| Formula | Symmetry | Method | Result |
|---|---|---|---|
| C4H6O2S2 | P-1, #2 | r2SCAN+rVV10 | sulfur 3p occupation number per atom 4.0; occupied S 3p band center relative to the valence band maximum -3.01 eV |
| La3YMn4Si4 | P4mm | r2SCAN | lanthanum 5d occupation number per atom 2.3; centre of gravity of the occupied La 5d states with respect to the Fermi energy -2.05 eV; lanthanum 4f occupation number per atom 0.2; centre of gravity of the occupied La 4f states with respect to the Fermi energy -1.63 eV; yttrium 4d occupation number per atom 2.0; centre of gravity of the occupied Y 4d states with respect to the Fermi energy -2.14 eV |